Computed values

DFT-r2SCAN gives Bi substituting for Te in BeTe (F-43m) (1 in 16) (remark: doubtful) a substitution energy of 2.49 eV.
revPBE predicts that the point defect Ru<sub>Co</sub> in CoNiSi<sub>4</sub> (R-3m) (sublattice concentration 1/4) has a substitution energy of 0.73 eV.
DFT-PBE gives the point defect Bi<sub>Ge</sub> in ordered Sn<sub>0.5</sub>Ge<sub>0.5</sub>O<sub>2</sub> (Pmn2<sub>1</sub>) (sublattice concentration 1/4) a substitution energy of 2.50 eV.
RPBE gives the point defect O<sub>N</sub> in w-boron nitride (sublattice concentration 1/18) (remark: doubtful: it includes the strain energy of another functional's geometry) a substitution energy of 3.12 eV.
DFT-r2SCAN gives the point defect Ti<sub>Ta</sub> in WC-type tantalum carbide (sublattice concentration 1/18) a substitution energy of 0.08 eV.
SCAN predicts that Hg substituting for Al (site 4 of 4) in GaAl2N3 (Cm) (1 in 12) (remark: doubtful: it includes the strain energy of another functional's geometry) has a substitution energy of 7.85 eV.
PET-OMat-S (machine-learned potential) predicts that the point defect Co<sub>Ru</sub> in face-centered cubic ruthenium (sublattice concentration 1/27) has a substitution energy of 0.33 eV.
vdW-DF-cx gives the point defect As<sub>Se</sub> (next to 3 Nb) in VNbSe<sub>2</sub>S<sub>2</sub> (P3m1) (sublattice concentration 1/8) (remark: doubtful: it includes the strain energy of another functional's geometry) a substitution energy of 1.13 eV.
DFT (LDA) predicts that the point defect Si<sub>Al</sub> (site 2 of 4) in YGaAl<sub>4</sub>N<sub>6</sub> (Cm) (sublattice concentration 1/8) (remark: doubtful: it includes the strain energy of another functional's geometry) has a substitution energy of 2.46 eV.
DFT-PBEsol predicts that the point defect Sn<sub>Al</sub> in aluminum niobate (AlNbO<sub>4</sub>) (Pbcn) (sublattice concentration 1/8) has a substitution energy of 5.32 eV.
SCAN gives Hg substituting for Al in V2AlC MAX phase (P63/mmc) (1 in 8) (remark: doubtful: it includes the strain energy of another functional's geometry) a substitution energy of 1.04 eV.
DFT-PBEsol predicts that the point defect In<sub>Sn</sub> (site 2 of 2) in tin carbide (SnC) (P6<sub>3</sub>mc) (sublattice concentration 1/16) (remark: doubtful) has a substitution energy of 1.08 eV.
BLYP predicts that the point defect Zn<sub>In</sub> in Ir<sub>3</sub>In (Pm-3m) (sublattice concentration 1/8) (remark: doubtful: it includes the strain energy of another functional's geometry) has a substitution energy of -0.69 eV.
optB88-vdW predicts that the point defect As<sub>Si</sub> (next to 6 Li, 1 Si and 3 Zn) in Li<sub>2</sub>ZnSi<sub>3</sub> (Cm) (sublattice concentration 1/12) (remark: doubtful: it includes the strain energy of another functional's geometry) has a substitution energy of -0.48 eV.
DFT (LDA) predicts that the point defect O<sub>N</sub> (site 2 of 2) in TaNbN (P31m) (sublattice concentration 1/9) (remark: doubtful: it includes the strain energy of another functional's geometry) has a substitution energy of -0.13 eV.
DFT-PBEsol predicts that the point defect Ga<sub>Hg</sub> (site 3 of 6) in ordered HgS<sub>0.5</sub>Se<sub>0.5</sub> (P3m1) (sublattice concentration 1/18) has a substitution energy of -0.70 eV.